## amorphous InGaZnO<sub>4</sub>, O atom (bonded to 2 In, 1 Ga and 1 Zn; 2.91 Å from the defect) at an O vacancy (charge 0; the missing O was bonded to 1 In, 1 Ga and 1 Zn; nearest metals Zn at 1.6 Å, Ga at 1.9 Å, In at 1.9 Å, Ga at 2.6 Å and Ga at 3.0 Å)
HSE06 on r2SCAN geometries results
remark: such values missed their lab check; a learned potential made the glass
¹⁷O quadrupolar coupling constant C_Q: -1.50 MHz